DFT results

MoTi (space group Pmmm), (1+1) SL
functional: r2SCAN meta-GGA
mean interatomic distance between molybdenum and its 11 nearest neighbouring atoms: 2.855 Å